Simulation summary

Ge2CSe6 (C222) was studied in PBE, where its longest distance from C to its first shell of neighbours equals 2.019 Å.
Within PET-OMAD-S (machine-learned potential), InSn2N (No. 194) is found to have a volume of 20.3 Å³ per atom.
Within PBEsol, Hf3Nb5N8 (No. 42) (remark: doubtful: the average over energy may be far from the value at the Fermi level itself, and can even change the other way) is found to have a density of states within about 0.4 eV of the Fermi level of 0.332 states/eV per atom.
Within HSE06@PBE, InAl2N3 (No. 156) is found to have a calculated band gap of 2.31 eV.
RuVO4 (No. 65) (+1% biaxial strain parallel to (001), zero out-of-plane strain) was studied in PBEsol, where its mean distance to the nearest neighbour equals 1.916 Å, its shortest distance from V to its first shell of neighbours equals 1.901 Å and its longest distance from V to its first shell of neighbours equals 1.907 Å.
Pb3SSe2 (No. 71) was studied in TPSS (remark: doubtful: it includes the strain energy of another functional's geometry), where its formation energy equals -0.57 eV per atom.
Within EAM (force field), L10 PtFe is found to have a lowest optical phonon at the zone centre (negative if imaginary) of 160.7 cm⁻¹.
Within rSCAN, MnGeS2 (No. 47) is found to have a largest spin moment on one atom of 4.203 μB.
Zr3HfO8 (Pmm2) (+3% uniaxial strain along [001], other dimensions held) was studied in RPBE, where its hole mass (harmonic mean over directions) equals 1.311 m_e.
Within PBEsol, Sr2AlTaO6 (strontium aluminum tantalate) (No. 12) (uniaxial strain ε = +3% along [010]) is found to have a longest distance from Ta to its first shell of neighbours of 1.995 Å and a mean transverse strain of -0.656 %.
Within r2SCAN, HfTa2NbO8 (Imm2) (-2% uniaxial strain along [010]) is found to have a density of states within about 0.4 eV of the Fermi level of 0.293 states/eV per atom, an energy relative to the unstrained cell of 6.024 meV/atom and a uniaxial stress, positive in tension of -7.547 GPa.
Within HSE06@PBE, Ga4Cl7 (No. 166) is found to have a calculated band gap of 3.96 eV.
ordered W0.5Mo0.5Se2 (No. 51) (-2% biaxial strain parallel to (100)) was studied in GFN1-xTB (tight binding), where its volume equals 18.7 Å³ per atom.
Within PBE, rhombohedral double perovskite Ba2BiTaO6 is found to have a lattice constant a of 6.154 Å, a lattice constant c of 14.87 Å, a density of 7.771 g/cm³, a mean distance to the nearest neighbour of 2.198 Å, a shortest distance from Ba to its first shell of neighbours of 2.756 Å and a longest distance from Ba to its first shell of neighbours of 2.756 Å.
TiW (No. 221) (+0.5% biaxial strain parallel to (001)) was studied in PBEsol, where its density equals 12.38 g/cm³, its mean distance to the nearest neighbour equals 2.723 Å, its shortest distance from W to its first shell of neighbours equals 2.723 Å, its longest distance from W to its first shell of neighbours equals 2.723 Å and its strain normal to the (001) plane equals -0.633 %.
Mg4SeTe3 (P3m1) (-1% biaxial strain in the (0001) plane) was studied in PBE, where its static dielectric constant equals 7.9.
Within LAK, HfW2VO8 (No. 115) is found to have a density of states within about 0.4 eV of the Fermi level of 0.330 states/eV per atom, a spin polarisation near the Fermi level of 10.31 % and a largest spin moment on one atom of 1.956 μB.
Within PBE, a nanosheet of GeBiSbSe4 is found to have a mean distance to the nearest neighbour of 2.728 Å, a height between the outermost atoms of 10.34 Å, a lattice constant a of 4.090 Å, a lattice constant b of 7.184 Å and a mean distance from the Se site to its first shell of neighbours of 2.941 Å.
Within r2SCAN+D3(BJ), a nanosheet of BiSbSe3 (uniaxial strain of -2% parallel to the shortest primitive vector) (remark: doubtful) is found to have an ionization energy of 5.83 eV.
Tl3Ge (No. 194) was studied in r2SCAN (remark: doubtful: it includes the strain energy of another functional's geometry), where its formation energy equals 0.26 eV per atom.
Within optB88-vdW, WSTe (P-6m2) (at 6 GPa) is found to have a calculated band gap of 0.00 eV.
CoCrGe2 (No. 4) was studied in PET-OMat-S (machine-learned potential), where its shear modulus (Hill average) equals 73.61 GPa, its Young's modulus (Hill average) equals 187.9 GPa, its Poisson's ratio (Hill average) equals 0.276, its longitudinal speed of sound in a polycrystal equals 5.436 km/s, its transverse speed of sound in a polycrystal equals 3.021 km/s and its elastic Debye temperature equals 424.0 K.
MoRe (No. 35) was studied in PBEsol, where its density of states within about 0.2 eV of the Fermi level equals 0.928 states/eV per atom.
CdZn2In2O6 (No. 160) was studied in PBEsol, where its lattice constant a equals 3.460 Å, its lattice constant c equals 42.95 Å, its density equals 6.361 g/cm³ and its mean distance to the nearest neighbour equals 2.045 Å.